* hexagonal lanthanum sesquioxide, vacancy on the O sublattice, charge -2, spin 1, on the O site with 4 La at a mean 2.39 Å, about C3v symmetry, nucleus: O with 4 La at 2.34 to 2.43 Å, 4.64 Å from the atom with the most spin, mean of 3 alike: PBEsol on HSE06 geometries Fermi contact hyperfine coupling a_iso of ¹⁷O -0.22 MHz, A_dip(¹⁷O) (A∥ = A_iso + 2A_dip) -0.80 MHz, quadrupolar coupling constant χ of oxygen-17 -0.63 MHz, Voronoi spin population of the atom 0.032 electrons
* homogeneous gas-phase silylation step IrCl3 + SiH4 → Ir(SiH3)Cl2 + HCl: r²SCAN-D4//ωB97X-D3(BJ) (remark: not checked against measurements; strong spin-orbit coupling is left out) enthalpy change from reactants to products at 298 K -80.6 kJ/mol
* InCl3 adsorbed on the clean TiN(100) surface, undissociated, 0.86 molecules/nm²: r²SCAN+rVV10 (remark: partly dissociated, with a bond stretched by over 18%) distortion energy of the surface on adsorption 0.83 eV, adsorbate preparation energy 4.09 eV, interaction energy between the distorted adsorbate and distorted surface -9.19 eV, nonlocal dispersion contribution to the adsorption energy -0.46 eV, adsorption ΔZPE 0.01 eV, maximum adsorbate vibrational wavenumber (harmonic approximation) 312 cm⁻¹
* N_O in low-density a-InGaZnO4 (4.75 g/cm³), Fermi level at the conduction-band minimum, relative to ½N2 and ½O2: HSE06 (remark: a learned potential made the glass; not checked against measurements, and a related check on crystals missed) standard deviation of the formation energy over sites, charge state +1 0.48 eV, standard deviation of the formation energy over sites, charge state -1 0.32 eV